Simulation summary

HSE06-D3(BJ)//r²SCAN+rVV10 gives the reaction Ru(tmm)(CO)3 → RuC7H6O3* (in which its C bonds to the surface's O; Ru(tmm)(CO)3 = tricarbonyl(trimethylenemethane)ruthenium) on clean, unfunctionalized surface of amorphous Al2O3 (in-plane cell area 1.11 nm²) (remark: r2SCAN+rVV10 missed its lab check on barriers; one patch of a glass that a learned potential made) a saddle-point energy relative to the isolated reactants of -0.79 eV. rev-vdW-DF2//r²SCAN+rVV10 gives the reaction [C6H6N]* + Hf(NO3)4 → NO3* + [C6H6N]Hf(NO3)3 at a full inhibitor layer of aniline (bound by aniline + OH* → C6H6N* + H2O; 4.2 per nm²), less one molecule per cell, on amorphous HfO2 with 6.7 OH per 100 Å² of surface (in-plane cell area 1.19 nm²) (remark: not checked against measurements; from a constrained structure, not a true saddle; one patch of a glass that a learned potential made) a saddle-point energy relative to the isolated reactants of 0.39 eV and a surface reaction barrier starting from the adsorbed state of 1.00 eV. r²SCAN+rVV10 gives the reaction Ge-H* + GeCl4 → Ge-Cl* + GeHCl3 on (2×1)-reconstructed Si0.5Ge0.5(100) with each dimer atom capped by one H (in-plane cell area 1.22 nm²) (remark: one random arrangement of the alloy) a dTS(Ge–Cl) of the bond formed in the reaction of 2.75 Å, a dTS(Ge–H) of the bond formed in the reaction of 1.60 Å, a dTS(Ge–H) of the bond cleaved in the reaction of 1.87 Å, a dTS(Ge–Cl) of the bond cleaved in the reaction of 2.52 Å, a lower bound on ν_imag of the transition state of 123 cm⁻¹ and a ΔE_ZPE of the transition state with respect to the isolated reactants of -0.01 eV. transition-state theory on r²SCAN+rVV10 predicts that the reaction HfCl4 → HfCl3* + Cl* at a full inhibitor layer of pinacolborane (bound by HBpin → BC6H12O2* + ½ H2; 2.7 per nm²), less one molecule per cell, on clean W(110) (10 Pa gas pressure, 1.48 nm² cell) (remark: not checked against measurements; the inhibitors move aside, over an unknown barrier; the product can fall back, so it assumes a further step that takes 1 s; with estimated vibrations) has a base-10 logarithm of the per-site net rate in s⁻¹ at 150 °C, assuming no competing reactions of -2.2, a base-10 logarithm of the per-site net rate in s⁻¹ at 250 °C, assuming no competing reactions of -1.7 and a base-10 logarithm of the per-site net rate in s⁻¹ at 350 °C, assuming no competing reactions of -1.4. transition-state theory on r²SCAN+rVV10 gives the reaction O-H* + Ru(EtCp)2 → O-Ru(EtCp)* + EtCpH (Ru(EtCp)2 = bis(ethylcyclopentadienyl)ruthenium) at a full inhibitor layer of acetic acid (bound by AcOH + OH* → C2H3O2* + H2O; 3.4 per nm²), less one molecule per cell, on amorphous SiO2 with 4.1 OH per 100 Å² of surface (10 Pa gas pressure, 1.45 nm² cell) (remark: not checked against measurements; one patch of a glass that a learned potential made; the slab has a lower form; with estimated vibrations) a base-10 logarithm of the per-site net rate in s⁻¹ at 150 °C, assuming no competing reactions of -19.3. transition-state theory on rev-vdW-DF2//r²SCAN+rVV10 predicts that MoCl5 adsorbed on a full inhibitor layer of ethanethiol (bound by EtSH → C2H5S* + ½ H2; 5.0 per nm²), less one molecule per cell, on bare TiN(100) surface (10 Pa gas pressure, 1.78 nm² cell) (remark: not checked against measurements; with estimated vibrations) has a common logarithm of the fraction of sites occupied by the intact molecule at equilibrium at 400 °C, disregarding reactions of 0.0. transition-state theory on HSE06-D3(BJ)//r²SCAN+rVV10 predicts that the reaction N-H* + HfCl4 → N-HfCl3* + HCl at a full inhibitor layer of phenol (bound by phenol → C6H5O* + H*; 1.7 per nm²), less one molecule per cell, on amorphous Si3N4 with 4.3 NH2 and 4.3 NH per nm² (1.16 nm² cell, gas at 10 Pa) (remark: not checked against measurements; its edge-sharing tetrahedra may be unusually reactive; one patch of a glass that a learned potential made; the slab has a lower form; with estimated vibrations) has a base-10 logarithm of the per-site net rate in s⁻¹ at 150 °C, assuming no competing reactions of 2.9, a base-10 logarithm of the per-site net rate in s⁻¹ at 250 °C, assuming no competing reactions of 4.1 and a base-10 logarithm of the per-site net rate in s⁻¹ at 350 °C, assuming no competing reactions of 4.1. rev-vdW-DF2//r²SCAN+rVV10 predicts that an inhibitor layer of butanethiol (bound by BuSH → C4H9S* + ½ H2) on clean Ru(10-10) (in-plane cell area 0.92 nm²) (remark: r2SCAN+rVV10 missed its lab check on layers' densities and losses; its electronic state is in doubt) has a differential reaction energy per molecule between coverages of 0 and 1.1 nm⁻² of -2.60 eV. optB88-vdW//r²SCAN+rVV10 gives the reaction RuO4 → RuO4* (between the inhibitors) at a full inhibitor layer of octylphosphonic acid (bound by OctPO3H2 → PC8H18O3* + ½ H2; 5.4 per nm²), less one molecule per cell, on clean Cu(111) (in-plane cell area 1.48 nm²) (remark: not checked against measurements; the inhibitors move aside, over an unknown barrier; the reference layer relaxed to a lower form) an energy of the adsorbed products relative to the separated reactants of -1.74 eV. rev-vdW-DF2//r²SCAN+rVV10 gives the reaction O-[C6H11]* + Hf(NMe2)4 → O-Hf(NMe2)3* + [C6H11]NMe2* (Hf(NMe2)4 = tetrakis(dimethylamido)hafnium) at a full inhibitor layer of 3-hexyne (bound by hexyne + H* → C6H11*; 2.8 per nm²), less one molecule per cell, on OH-covered wurtzite CoO(0001) (5.7 bridging OH/nm²) as a model for the native oxide on Co (in-plane cell area 1.40 nm²) (remark: not checked against measurements; an unconfirmed saddle; this method nearly closes the oxide's gap) a saddle-point energy relative to the isolated reactants of 0.74 eV and a surface reaction barrier starting from the adsorbed state of 1.53 eV. rev-vdW-DF2//r²SCAN+rVV10 predicts that the reaction Mo(PhEt)2 → Mo(PhEt)* + PhEt* (Mo(PhEt)2 = bis(ethylbenzene)molybdenum) at a full inhibitor layer of acetylacetone (enol) (bound by Hacac → C5H7O2* + ½ H2; 3.3 per nm²), less one molecule per cell, on bare Mo(110) (1.54 nm² cell) (remark: not checked against measurements; from a constrained structure, not a true saddle; the top may be a constrained point on the way into the layer) has a saddle-point energy relative to the isolated reactants of 2.15 eV. ωB97M-V//r²SCAN+rVV10 predicts that the reaction O-H* + MoO2Cl2 → O-MoO2Cl* + HCl at a full inhibitor layer of butylphosphonic acid (bound by BuPO3H2 + OH* → PC4H10O3* + H2O; 1.4 per nm²) on model native oxide of W: a-WO3, 4.1 OH nm⁻² (in-plane cell area 1.46 nm²) (remark: not checked against measurements; an unconfirmed saddle; one patch of a glass that a learned potential made) has a saddle-point energy relative to the isolated reactants of -0.16 eV, a surface reaction barrier starting from the adsorbed state of 0.55 eV and a transition-state energy difference between the inhibited and uninhibited surfaces (inhibited − uninhibited, each at its best site) of 0.05 eV.